Compound, Symmetry, Case, Method, Remark, Result
rhombohedral Hf2ZrTi2N5, R-3m, -, DFT (r2SCAN), -, density of states within about 0.2 eV of the Fermi level 0.384 states/eV per atom
hexagonal Ni2OS, P-6m2, at a pressure of 10 GPa, DFT (PBEsol), doubtful, mean Fermi velocity 2.526 10⁵ m/s
tetragonal hafnium titanate, I-4m2, -, SevenNet-0 (machine-learned potential), -, volume 13 Å³/atom
KLaRu2O6, P4/mmm, "-3% biaxial strain in the (100) plane, other dimensions held", DFT (PBEsol), doubtful, net magnetic moment 0.0 μB/atom